Calculated properties

rev-vdW-DF2 predicts that SiH2I2 on the Si-terminated (111) surface of CoSi2 precovered with 9.0 Cl/nm² (in-plane cell area 1.12 nm²) (remark: the surface itself rearranges; may include a further rebuilding of the surface) has a net QTAIM charge on the adsorbate of 0.04 e, a ΔΦ_ads of -0.07 eV and a top harmonic vibrational frequency of the adsorbed species of 2196 cm⁻¹.
r²SCAN+rVV10 predicts that SiH2(NEt2)2 adsorbed on α-cristobalite SiO2(101) with 4.9 F per nm² (0.61 intact molecules per nm²) has a net atoms-in-molecules (Bader) charge on the adsorbate of 0.05 e and a vacuum level shift ΔE_vac due to adsorption of -0.33 eV.
rev-vdW-DF2 predicts that SiHCl3 adsorbed on Si-terminated IrSi(011) (axes b < a < c) precovered with 3.8 PF3 per nm² (1.57 nm² cell) has a net QTAIM charge on the adsorbate of 0.03 e, a ΔΦ_ads of 0.11 eV and a top harmonic vibrational frequency of the adsorbed species of 2210 cm⁻¹.
r²SCAN+rVV10 gives dicobalt hexacarbonyl tert-butylacetylene adsorbed on Si0.5Ge0.5(100), with OH on each dimer's Si and H on its Ge, on alternate sides of the row (0.41 intact molecules per nm²) (remark: one random arrangement of the alloy) a net atoms-in-molecules (Bader) charge on the adsorbate of -0.02 e and a vacuum level shift ΔE_vac due to adsorption of 0.07 eV.
rev-vdW-DF2 predicts that Ir(100) with adsorbed CHCHCCCHCHC has a net QTAIM charge on the adsorbate of -0.87 e, an adsorbate-induced work function change, one adsorbate per 1.19 nm² of -0.94 eV and a top harmonic vibrational frequency of the adsorbed species of 3089 cm⁻¹.
rev-vdW-DF2 gives CH2OH adsorbed on Ru(10-15) precovered with 5.9 C2H5 per nm² (1.35 nm² cell) (remark: the layer rearranges into a higher form than its reference, and a lower one may exist; the layer has a lower arrangement that the search missed; the search may have missed a lower arrangement of the layer) a net QTAIM charge on the adsorbate of -0.28 e, a ΔΦ_ads of -0.20 eV and a top harmonic vibrational frequency of the adsorbed species of 3023 cm⁻¹.
r²SCAN+rVV10 predicts that Si(OEt)4 adsorbed on bare TiN(111), ending in Ti (0.68 intact molecules per nm²) (remark: the slab's magnetism is unchecked; the slab's magnetism is probably much exaggerated; at best metastable, as a reacted form is lower in r2SCAN+rVV10) has a net atoms-in-molecules (Bader) charge on the adsorbate of -1.11 e, a change in work function on adsorption (ΔΦ) of -1.38 eV and a modulus of the adsorbate's Hirshfeld-projected spin magnetic moment of 0.49 μ_B.
rev-vdW-DF2 predicts that atomic F adsorbed on Si-terminated Mo3Si(110) precovered with 17.7 Si per nm² (1.35 nm² cell) (remark: the search may have missed a lower arrangement of the layer) has a net QTAIM charge on the adsorbate of -0.87 e, a ΔΦ_ads of 0.29 eV and a top harmonic vibrational frequency of the adsorbed species of 602 cm⁻¹.
r²SCAN+rVV10 predicts that hexafluoroacetylacetone (enol) adsorbed on hydroxylated β-Ga2O3(010), with 5.8 terminal OH and 5.8 bridging OH per nm² (0.73 intact molecules per nm²) has a net atoms-in-molecules (Bader) charge on the adsorbate of -0.24 e and a vacuum level shift ΔE_vac due to adsorption of 0.27 eV.
rev-vdW-DF2 gives atomic hydrogen adsorbed on the Al-terminated (100) surface of RuAl with 1.9 preadsorbed PF3 per nm² (in-plane cell area 1.07 nm²) a net QTAIM charge on the adsorbate of -0.38 e, a ΔΦ_ads of -0.02 eV and a top harmonic vibrational frequency of the adsorbed species of 1776 cm⁻¹.
rev-vdW-DF2 gives cyclo-[CH(SiI2)CHCHCHCH] on Si-terminated Mo5Si3(110) (remark: some starts fell apart, so it may be short-lived) a net QTAIM charge on the adsorbate of -1.38 e, an adsorbate-induced work function change, one adsorbate per 1.01 nm² of -0.31 eV and a top harmonic vibrational frequency of the adsorbed species of 3109 cm⁻¹.
rev-vdW-DF2 gives NiCl2 on Ni/Si-terminated NiSi(111) with 6.9 preadsorbed Cl atoms/nm² (in-plane cell area 1.16 nm²) (remark: the layer rearranges into a higher form than its reference, and a lower one may exist) a net QTAIM charge on the adsorbate of -0.97 e, a ΔΦ_ads of 0.06 eV and a top harmonic vibrational frequency of the adsorbed species of 359 cm⁻¹.